Simulation summary

1. HfB$_{2}$/AlAs(110) Schottky contact: DFT-r2SCAN areal energy density of the interface 2.02 J/m2
2. hexagonal MoS$_{2}$(0001) grown on cubic ZrOS(110): r2SCAN+rVV10 with HSE06 band edges valence band offset E$_{v}$(film) − E$_{v}$(substrate) 0.997 eV, conduction band offset E$_{c}$(film) − E$_{c}$(substrate) -1.04 eV
3. LaAl$_{x}$Sc$_{1-x}$O$_{3}$ (x = 0.5)/Ba$_{x}$Sr$_{1-x}$GeO$_{3}$ (x = 0.5) (substrate: LaGaO$_{3}$(001)): a dielectric-dependent hybrid+SOC (remark: this method failed a lab check: barrier for electrons) conduction band offset E$_{c}$(second layer) − E$_{c}$(first layer) -4.89 eV
4. Pm-3m YPd3(100) on P42/mnm MoO2(100), fit 2: r2SCAN+rVV10 ideal work of separation 1.95 J/m2, smallest cross-interface atomic separation 2.08 angstrom, contact potential difference -2.56 eV
5. Cu in Ag at 700 K: DFT-r2SCAN grain-boundary segregation free energy ΔG$_{seg}$ -0.196 eV, segregation energy at the most favourable site -0.310 eV, change in crystal volume due to one solute atom -5.38 Å³
6. pyrochlore Ca$_{2}$Nb$_{2}$O$_{7}$(110) grown on monoclinic Lu$_{2}$WO$_{6}$(001): r2SCAN+rVV10 with HSE06 band edges valence band offset E$_{v}$(film) − E$_{v}$(substrate) 1.52 eV, conduction band offset E$_{c}$(film) − E$_{c}$(substrate) -0.297 eV
7. cubic CoAl(111) on top of cubic ZrO$_{2}$(111): r2SCAN+rVV10 smallest cross-interface atomic separation 1.85 angstrom, interface dipole 0.0534 eV
8. Fm-3m BaF2(111) on Fm-3m Cs2PtCl6(111): r2SCAN+rVV10 ideal work of separation 0.267 J/m2, smallest cross-interface atomic separation 2.82 angstrom, interface dipole 0.604 eV
9. 2D heterostructure Sb$_{2}$Te$_{3}$/GaSe: HSE06 with r2SCAN's spin-orbit shift calculated bandgap of the bottom layer 2.98 eV, calculated bandgap of the top layer 0.718 eV
10. Fm-3m Au(100) on Pmmm KAuO2(010): r2SCAN+rVV10 with HSE06 band edges (remark: this method failed a lab check: a barrier's change between two metals on one substrate) n-type SBH 1.96 eV, p-type SBH 0.941 eV
11. intermetallic Li$_{2}$SrZn$_{4}$ in I4/mmm, tetragonal: DFT-r2SCAN mass density 4.64 g cm⁻³, decomposition energy (negative if stable) 33 meV/atom, cohesive energy 1.74 eV/atom, DOS(E$_{F}$) 0.36 per eV per atom
12. 1L-WS$_{2}$ in contact with NiTe$_{2}$: r2SCAN+rVV10 unrelaxed separation energy per unit area 0.299 J/m2, vertical distance between the monolayer and the surface 3.49 angstrom, contact work function 4.66 eV, shift of the vacuum level caused by the 2D overlayer 0.0114 eV